First-principles data

Formula & Case & Theory & Remark & Result \\
\hline
C on N's site with added H near the interface of pseudomorphic Al0.25Ga0.75N on GaN(0001) & interface 1 (Al0.25Ga0.75N on Ga-polar GaN(0001)), 4.2 Å into the GaN & r2SCAN & one site in one model; one charge is only metastable; the passivant doesn't stay bonded at the defect; the same calculation in HSE06 missed its lab check & (+1/0) charge transition level above the VBM of GaN -0.68 eV \\
S_N at a two-Si-backed N dangling-bond site near the interface of Si3N4 with the polar faces of GaN & interface 2 between GaN (N face, (000-1)) and amorphous Si3N4, 2.5 Å into the Si3N4 & HSE06 & one site in one model; this method missed its lab check & (+2/0) charge transition level above the VBM of GaN 1.46 eV \\
interstitial O near the interface of SiO2 on the polar faces of GaN & 0.8 Å into the amorphous SiO2 from interface 1, the Ga face, (0001), of GaN against SiO2, bonded to 2 Ga + 1 Si at charge +1, bonded to 1 Ga + 1 Si at charge -2 & TASK & one site in one model; one charge is only metastable; the defect moves or rebonds away from this site; the same calculation in HSE06 missed its lab check & (+1/0) charge transition level above the VBM of GaN -0.15 eV \\
an N vacancy with added F near the interface of Al2O3 on GaN(0001) & 0.9 Å into the GaN from interface 2, the N face, (000-1), of GaN against Al2O3 & r2SCAN & one site in one model; one charge is only metastable; the same calculation in HSE06 missed its lab check & (+2/+1) charge transition level above the VBM of GaN 2.58 eV \\
N vacancy plus F close to the interface between Al2SiO5 and the (0001) face of GaN & interface 1 (Al2SiO5 on Ga-polar GaN(0001)), 1.5 Å into the GaN & HSE06 & one site in one model; its depth differs with its charge; this method missed its lab check & (+2/0) charge transition level above the VBM of GaN 2.28 eV \\
Al vacancy near the interface of pseudomorphic Al0.5Ga0.5N on GaN(0001) & 1.0 Å into Al0.5Ga0.5N from interface 2, N-face GaN (000-1) / Al0.5Ga0.5N, 4-fold N coordination & HSE06 & one site in one model; a metastable level; the defect moves or rebonds away from this site; not converged with the cell's size; this method missed its lab check & (+3/+2) charge transition level above the VBM of GaN 0.98 eV; (+3/+2) charge transition level below the CBM of GaN 2.23 eV; (+3/+2) charge transition level above the VBM of Al0.5Ga0.5N 1.35 eV; (+3/+2) charge transition level below the CBM of Al0.5Ga0.5N 2.80 eV \\
Ga3≡N• dangling bond near the HfO2/GaN(0001) interface & interface 2 (HfO2 on N-polar GaN(000-1)), 1.3 Å into the GaN & TASK & one site in one model; the same calculation in HSE06 failed its lab check on Si and SiC & (0/-1) charge transition level above the VBM of GaN 0.57 eV \\